## amorphous phase of InGaZnO4 (3 K/ps quench), O atom (neighbours In at 2.19 Å (which has 4 O), In at 2.20 Å (5 O), In at 2.22 Å (5 O), In at 2.30 Å (6 O); 2.65 Å from the defect) at an O vacancy holding one H (charge +1; as H on metal; the missing O was bonded to 2 In and 1 Zn; nearest metals Zn at 1.8 Å, In at 2.1 Å, In at 2.1 Å, Ga at 3.3 Å and Zn at 3.5 Å)
LAK on r2SCAN geometries results
remark: such values missed their lab check; a learned potential made the glass
quadrupole coupling C_Q of ¹⁷O: 3.04 MHz
field-gradient asymmetry η: 0.38

## Mo(110)/a-SiO2/Mo(110) stack with 1.8 × 10¹⁴ cm⁻² of additional O, heterointerface 2
r2SCAN results
remark: one small model of the interface; the same calculation in HSE06 failed its lab check on electron barriers
hole barrier from the Fermi level to the oxide's VBM: 3.80 eV

## diamond cubic Si, substitutional Te dopant, q = +1, 1 unpaired spin, defect density 1e20 cm⁻³, without phonon-carrier scattering
HSE06 (partly with r2SCAN force constants) + T-matrix and Boltzmann transport results
remark: the same calculation in r2SCAN missed its lab check on dopants that give free carriers; leaves out scattering by the defect's spin or reorientation; from a small supercell, whose images affect the defect strongly
mean phonon-defect scattering rate from the mass change alone (1 THz): 0.39 ns⁻¹
mean phonon-defect scattering rate from the mass change alone (1.5 THz): 2.8 ns⁻¹
mean phonon-defect scattering rate from the mass change alone (2 THz): 16 ns⁻¹
mean phonon-defect scattering rate from the mass change alone (3 THz): 330 ns⁻¹
mean phonon-defect scattering rate from the mass change alone (4 THz): 87 ns⁻¹
mean phonon-defect scattering rate from the mass change alone (6 THz): 63 ns⁻¹

## regular B-N bond near the interface of h-BN on monolayer WSe2, 1.9 Å into the h-BN from interface 1, total charge 0, reaction: among the atoms of B-N + H2, a step that breaks H-H and forms B-H and N-H
r2SCAN+rVV10 + harmonic transition-state theory results
remark: one path at one site in one model; a more direct path may be much lower; may include a change elsewhere in the stack; only H's modes are counted; no tunnelling; not checked against measurements
kinetic isotope effect on the forward rate, hydrogen over deuterium (at 125 °C): 1.6
kinetic isotope effect on the forward rate, hydrogen over deuterium (at 400 °C): 1.8
kinetic isotope effect on the reverse rate, hydrogen over deuterium (at 125 °C): 3.9
kinetic isotope effect on the reverse rate, hydrogen over deuterium (at 400 °C): 2.4

## zinc blende ZnO with Mg on 33.3% of the cation sites, stress-free, one quasi-random Zn32Mg16O48 cell
HSE06 on r2SCAN+rVV10 geometries results
remark: this method missed its lab check
calculated band gap (counting any defect levels): 3.20 eV

## one H sitting in an O vacancy of amorphous In-Zn oxide having In:Zn = 1:2, averaged over 6 sites with neighbourhood 2 In + 2 Zn
HSE06 results
remark: a learned potential made the glass; not checked against measurements
reaction energy per H of filling the vacancy from H2 gas (negative if favourable) (charge 0 when empty and +1 when filled, Fermi level at the conduction band minimum): -0.57 eV

## amorphous In-Ga-Zn-O (In:Ga:Zn = 5:1:6), In atom (bonded to 5 O; 3.60 Å from the defect) at an O vacancy (charge +2; the missing O was bonded to 2 In and 1 Zn; nearest metals Zn at 2.1 Å, In at 2.4 Å, In at 2.4 Å, Zn at 3.0 Å and In at 3.3 Å)
r2SCAN results
remark: such values missed their lab check, which had only other elements; a learned potential made the glass; includes a lasting rearrangement of the glass
quadrupole coupling C_Q of ¹¹⁵In: 169 MHz
field-gradient asymmetry η: 0.65

## a (110) superlattice of perovskite SrTiO3 and CaTiO3, 1 and 1 cation planes in turn, stress-free, space group P42mc, pseudocubic axes a ≤ b
PBEsol on r2SCAN+rVV10 geometries results
remark: not checked against measurements
mean Born effective charge of Ti along a: 6.82 e
mean Born effective charge of Ti along b: 6.82 e
mean Born effective charge of Ti along c: 5.92 e
mean Born effective charge of O along a: -3.11 e
mean Born effective charge of O along b: -3.11 e
mean Born effective charge of O along c: -2.83 e

## Cu (Fm-3m), cleavage through a sheet of Bi on Cu sites in the (111) plane, 4.52 Bi per nm² or 1 per 4 primitive cells of the plane, neutral cell, cut between atomic planes 2.06 Å apart
r2SCAN results
remark: this method missed its lab check; the guests by themselves already part the crystal
change in the relaxed work of separation per Bi atom (its segregation energy from the crystal to the new surface, negative if it embrittles): -3.01 eV
relative change in the relaxed work of separation (from the pure crystal's): -69.5 %

## α-cristobalite SiO2(101) with 4.9 single silanols per nm², band of the antisymmetric N-C stretch of CH3 bonded to N (mixed with the rock of CH3 bonded to N; the higher in wavenumber of 2 such; one mode per cell) at the reacting site before the step O-Hf(C5H5)(NMe2)2* → O-HfH(C5H5)(NMe2)* + MeN=CH2 (earlier: HfCp(NMe2)3 binds at O-H and loses NMe2 as HNMe2), 1.6 nm² cell
rev-vdW-DF2 results
mean length of the stretching bonds: 1.454 Å

## ordered Hf0.5Zr0.5O2 (Pc, #7), Zr-site vacancy, polar orthorhombic phase, Hf and Zr in alternate (001) planes, charge -1, spin 1/2, about C1 symmetry, nucleus: O with 1 O at 1.32 Å, 1 Zr at 2.29 Å and 1 Hf at 2.38 Å, 1.32 Å from the atom with the most spin
HSE06 results
remark: the state is in doubt
isotropic ¹⁷O hyperfine coupling a: -38.7 MHz
axial ¹⁷O hyperfine coupling b (A∥ = a + 2b): -60.6 MHz
quadrupole coupling eQVzz/h of ¹⁷O: -14.4 MHz
field-gradient asymmetry η: 0.73
net spin on the atom (in its Voronoi cell): 0.336 electrons
net s spin on the atom (in its PAW sphere): 0.007 electrons

## amorphous In-Ga-Zn-O (In:Ga:Zn = 2:2:1), Ga atom (bonded to 4 O at 1.82 to 1.85 Å), sample 8, generated by quenching, no defect introduced
r2SCAN with semicore states results
remark: such values missed their lab check; a learned potential made the glass
quadrupole coupling C_Q of ⁷¹Ga: 15.4 MHz

## gas-phase dissociation CuCp(PH3) → Cu(PH3) + Cp
ωB97M-V//ωB97X-D3(BJ) results
remark: not checked against measurements
bond dissociation energy at 0 K: 3.61 eV

## gaseous SiMe2, name: dimethylsilicon
binary-encounter-Bethe (BEB) theory on Hartree-Fock orbitals with an ωB97M-V threshold results
remark: not checked against measurements
total electron-impact ionization cross section at 10 eV: 0.568 Å²
total electron-impact ionization cross section at 12 eV: 1.18 Å²
total electron-impact ionization cross section at 15 eV: 2.19 Å²
total electron-impact ionization cross section at 20 eV: 4.51 Å²
total electron-impact ionization cross section at 30 eV: 7.53 Å²
total electron-impact ionization cross section at 50 eV: 9.64 Å²

## gas-phase reaction Al(tBu)3 + NH3 → Al(tBu)2(NH2) + isobutane
transition-state theory on r2SCAN-D4//PBE0-D3(BJ) results
remark: not checked against measurements; the barrier from the reactants' complex may be much higher
log10 of the rate per molecule in s⁻¹ under 100 Pa of the co-reactant (200 °C): 3.2
log10 of the rate per molecule in s⁻¹ under 100 Pa of the co-reactant (300 °C): 3.0
log10 of the rate per molecule in s⁻¹ under 100 Pa of the co-reactant (400 °C): 3.0

## single Rh atom on freestanding 1T-PtSe2 monolayer with one Se vacancy in the top Se layer
RPBE on r2SCAN+rVV10 geometries results
remark: the same calculation in r2SCAN+rVV10 missed its lab check; a lower state that displaces an atom of the sheet isn't counted
binding energy (at its deepest site, against the free atom, positive if bound): 3.90 eV
energy relative to an adatom on the pristine sheet (at its deepest site): -1.41 eV

## *H2O + *I → *HI + *OH on the mixed Ni/Si-terminated NiSi(111) surface
harmonic transition-state theory on optB88-vdW//rev-vdW-DF2 results
remark: the same calculation in rev-vdW-DF2 missed its lab check on barriers
log10 of the forward rate constant in s⁻¹ (200 °C, per site at unit coverages): 8.0
log10 of the forward rate constant in s⁻¹ (300 °C, per site at unit coverages): 8.8
log10 of the forward rate constant in s⁻¹ (400 °C, per site at unit coverages): 9.3
log10 of the backward rate constant in s⁻¹ (300 °C, per site at unit coverages): 10.5

## SiH3(NMe2) adsorbed on a free monolayer of MoS2, with one top S in 16 missing, adsorbed without dissociation, 0.72/nm²
r2SCAN+rVV10 results
shortest nonbonded distance from adsorbate Si to surface S: 3.74 Å
largest change in Si-H bond length on adsorption: 0.012 Å

## wurtzite AlN with In on 8.33% of the cation sites, with the dopants confined to every second basal plane, stress-free, Al44In4N48 cell, uniform polarization reversal through the layered hexagonal structure
LDA results
remark: the same calculation in r2SCAN+rVV10 missed its lab check; real films switch at far lower fields
intrinsic coercive field from the path's steepest slope (forward): 31.9 MV/cm
intrinsic coercive field from the path's steepest slope (backward): 32.1 MV/cm

## H-terminated Ge(110) (apart from the reaction site), band of the symmetric Si-H stretch of SiH3 bonded to Ge (one mode per cell) at the reacting site after the step SiH4(g) → SiH3* + H* (at two bonded surface atoms (bare Ge and bare Ge)), A_cell = 1.4 nm²
PBEsol results
remark: not checked against measurements; the product may have lower forms
infrared intensity (per cell, field normal to the surface): 26 km/mol

## gas-phase dissociative electron attachment e⁻ + Si(O)HMe → Si(O)H + CH3⁻
ωB97M-V//ωB97X-D3(BJ) results
remark: not checked against measurements
thermochemical threshold energy at 0 K: 3.57 eV

## a single Ir adatom on Mo(211)
r2SCAN+rVV10 results
remark: this method missed its lab check on barriers; the program warned about an electronic state; the slab's magnetism may be an artefact
hopping diffusion barrier in the easiest direction: 0.631 eV
hopping diffusion barrier in the second easiest direction: 1.720 eV
barrier for exchange with a surface atom: 1.394 eV

## m-ZrO2(-111) hydroxylated with 4.5 bridging OH nm⁻², reaction [C4H9S]* + Ru(EtCp)2 → EtCp* + [C4H9S]Ru(EtCp) (Ru(EtCp)2 = bis(ethylcyclopentadienyl)ruthenium) at a full inhibitor layer of butanethiol (bound by BuSH + OH* → C4H9S* + H2O; 3.0 per nm²), slab cell with a surface area of 1.33 nm²
HSE06-D3(BJ)//r2SCAN+rVV10 results
remark: not checked against measurements
reaction energy (from the separated reactants to the separated products): 3.23 eV

## gas-phase reaction SbH2I → SbH2 + I
PBE0-D3(BJ) results
bond dissociation enthalpy at 298 K: 211.2 kJ/mol
reaction entropy at 298 K and 1 bar: 117 J/(mol K)

## gadolinium-doped Ga0.75Sc0.25N, hexagonal BN-like polymorph with planarity enforced, 12.5% cation-site doping, zero external stress, random alloy modelled by one Ga30Sc12Gd6N48 SQS
r2SCAN results
remark: the same calculation in HSE06 missed its lab check; 4f levels left out
calculated band gap (counting any defect levels): 1.72 eV

## formation of the SH⁺ fragment ion via e⁻ + P(SH) → P + SH⁺ + 2e⁻ in the gas phase
B2GP-PLYP-D3(BJ)//ωB97X-D3(BJ) results
remark: not checked against measurements; a ground state's spin is unsure
thermochemical threshold energy at 0 K: 12.95 eV

## loss of H from cyclo[C(CH(CH2)2)CHCC(CH3)(O)CHCH]* to the surface, giving cyclo[C(CH(CH2)2)CCHC(CH3)(O)CCH]* + H*, on Ru(10-15)
optB88-vdW//rev-vdW-DF2 results
remark: the same calculation in rev-vdW-DF2 missed its lab check
activation barrier from the adsorbed reactant: 0.85 eV

## the Σ33 (441)[1-10] symmetric tilt grain boundary in bcc W
PBEsol + Landauer transport results
remark: the same calculation in r2SCAN missed its lab check
specific resistance: 1.37 fΩ m²
mean electron reflection probability: 55.2 %
Landauer conductance per area: 0.4022 ×10¹⁵ S/m²

## InAs (P6_3mc, #186), intrinsic I1 fault on the (0001) plane
PBEsol on r2SCAN geometries results
step in an electron's potential energy across the fault (going towards the cation face): -0.008 eV

## Au (Fm-3m, #225), substitutional Zr dopant
r2SCAN results
relaxation volume (216-site supercell): 3.8 Å³
distance from the defect atom to the nearest Au atom: 2.91 Å
Bader charge of the Zr defect atom: 1.91 e

## gas-phase electron-impact dissociative ionization GeF3(OH) + e⁻ → OH⁺ + GeF3 + 2e⁻
ωB97M-V//ωB97X-D3(BJ) results
remark: not checked against measurements
thermochemical threshold energy at 0 K: 17.31 eV

## tellurium-doped Si3Ge (P-4m2) with [Te_Ge] = 1.5×10²¹ cm⁻³ (12.5% of that sublattice), long-range-ordered alloy, regularly spaced neutral dopants, constrained to the pristine r2SCAN cell, no SO coupling
LAK on r2SCAN geometries results
remark: the same calculation in HSE06 missed its lab check; the sampled k-points may miss some valleys
optical effective mass (undoped host with as many electrons in jellium): 0.468 m_e
unscreened plasma energy (undoped host with as many electrons in jellium): 2.98 eV